Calculated properties

Q: What does HSE06 on r2SCAN geometries give for an O atom (bonded to 2 Ga and 1 Zn at 1.82 to 2.05 Å) in amorphous In-Ga-Zn oxide (In:Ga:Zn = 1:3:2) (defect-free, quenched sample 1) (remark: such values missed their lab check; a learned potential made the glass)?
A: The ¹⁷O quadrupolar coupling constant C_Q is 5.42 MHz.

Task: estimate the r2SCAN+rVV10 result for the reaction Hf(acac)4* → Hf vacancy + Hf(acac)4(g) at a top Hf atom (originally bonded to 5 F and 1 O) on F-covered amorphous HfO2 (6.7 F atoms/nm²) (1.19 nm^2 surface supercell) (remark: not checked against measurements; a state may be metastable; crowded by its periodic images; one patch of a glass that a learned potential made; the surface is metastable, as it has a lower form).
Answer: etch product desorption energy 4.64 eV